compound; space group; method; lattice constant a [Å]; cell length b [Å]; lattice parameter c [Å]
orthorhombic CoPtSi2; Pmc21; r²SCAN; 3.384; 5.915; 5.273